DFT results

Q: What does DFT-HSE06 give for an O vacancy near the interface of amorphous HfO2 on amorphous InGaZnO4 (2.4 Å into the amorphous InGaZnO4 from interface 1, at a site bonded to 1 Ga + 2 In + 1 Zn, Fermi level at the VBM of amorphous InGaZnO4, against O2 molecules) (remark: one site in one model; includes a wider rearrangement of the stack; not converged with the cell's size; a lower structure may be missing; not checked against measurements)?
A: The ΔHf (q = +2) is -2.76 eV.